Computed values

Calculations on Re on Al's site in alpha-Al2O3 [R-3c] (in the growth that favours it most) with r2SCAN with HSE06 band edges yield a formation energy E_f of the defect with charge -2 for a Fermi level at the top of the valence band of 16.98 eV.

With r2SCAN+rVV10 with HSE06 band edges, we obtain for the As self-interstitial in leiteite (ZnAs2O4) (in the growth that favours it most) a formation energy E_f of the defect with charge +2 for a Fermi level at the top of the valence band of 0.07 eV.

With r2SCAN with HSE06 band edges, we obtain for a substitutional Fe impurity at the Hf site in ordered Hf0.75Zr0.25O2 [P1, #1] (site 1a at 0.53 0.5 0.94, in the growth that favours it most) a formation energy E_f of the defect with charge -4 for a Fermi level at the top of the valence band of 17.75 eV.

With r2SCAN with HSE06 band edges, we obtain for Co on Hf's site in HfV2O7 [Pa-3] (in the growth that favours it most) (remark: further charges may be stable) a formation energy E_f of the defect with charge +3 for a Fermi level at the top of the valence band of 0.93 eV, a formation energy E_f of the defect with charge +2 for a Fermi level at the top of the valence band of 0.80 eV, a formation energy E_f of the defect with charge +1 for a Fermi level at the top of the valence band of 1.44 eV, a formation energy E_f of the defect with charge 0 for a Fermi level at the top of the valence band of 2.40 eV, a formation energy E_f of the defect with charge -1 for a Fermi level at the top of the valence band of 4.12 eV and a formation energy E_f of the defect with charge -2 for a Fermi level at the top of the valence band of 6.77 eV.

Calculations on a substitutional Mn impurity at the Mg site in ordered MgGe0.5Si0.5N2 [Pmn2_1, #31] (in the growth that favours it most) with r2SCAN with HSE06 band edges yield a formation energy E_f of the defect with charge +3 for a Fermi level at the top of the valence band of -0.63 eV and a formation energy E_f of the defect with charge +1 for a Fermi level at the top of the valence band of -0.36 eV.

Calculations on the O self-interstitial in RbZnH2Se2O6Cl [P2/c, #13] (in the growth that favours it most) with r2SCAN with HSE06 band edges yield a formation energy E_f of the defect with charge +2 for a Fermi level at the top of the valence band of 0.43 eV.

With r2SCAN with HSE06 band edges, we obtain for a substitutional Cl impurity at the O site in UK2O4 [I4/mmm, #139] (site 4e at 0 0 0.15, in the growth that favours it most) (remark: further charges may be stable) a formation energy E_f of the defect with charge +1 for a Fermi level at the top of the valence band of -0.98 eV and a formation energy E_f of the defect with charge 0 for a Fermi level at the top of the valence band of 1.42 eV.

Calculations on the Ba self-interstitial in ReBa2LiN4 [P2_1/m, #11] (in the growth that favours it most) with r2SCAN with HSE06 band edges (remark: further charges may be stable) yield a formation energy E_f of the defect with charge +2 for a Fermi level at the top of the valence band of -1.89 eV, a formation energy E_f of the defect with charge +1 for a Fermi level at the top of the valence band of 0.73 eV and a formation energy E_f of the defect with charge 0 for a Fermi level at the top of the valence band of 3.50 eV.

Calculations on a substitutional Nb impurity at the Mo site in Mo3InLiO8 [P3m1, #156] (in the growth that favours it most) with r2SCAN with HSE06 band edges yield a formation energy E_f of the defect with charge +1 for a Fermi level at the top of the valence band of 0.09 eV, a formation energy E_f of the defect with charge 0 for a Fermi level at the top of the valence band of 1.05 eV and a formation energy E_f of the defect with charge -1 for a Fermi level at the top of the valence band of 2.67 eV.

Calculations on a substitutional Si impurity at the N site in baddeleyite-type TaON (in the growth that favours it most) with r2SCAN with HSE06 band edges yield a formation energy E_f of the defect with charge +3 for a Fermi level at the top of the valence band of -1.66 eV and a formation energy E_f of the defect with charge +2 for a Fermi level at the top of the valence band of 0.77 eV.

With r2SCAN with HSE06 band edges, we obtain for the In self-interstitial in TiIn2O5 [Pnma, #62] (in the growth that favours it most) (remark: further charges may be stable) a formation energy E_f of the defect with charge +1 for a Fermi level at the top of the valence band of 1.06 eV.

With r2SCAN with HSE06 band edges, we obtain for the vanadium vacancy in tetragonal scheelite VBiO4 (in the growth that favours it most) a formation energy E_f of the defect with charge +1 for a Fermi level at the top of the valence band of 4.02 eV.